Calculated properties

1. vacancy-ordered double perovskite Cs₂TeI₆, [111] axis strained by +2%, remaining dimensions unchanged: GGA-PBEsol ΔE vs. the undeformed cell 1.044 meV atom⁻¹, uniaxial normal stress (compression negative) 0.383 GPa
2. WMoS2Te2 (space group P-6m2), at 6 GPa: MACE-MPA-0+D3(BJ) (machine-learned potential) volume 19 A^3/atom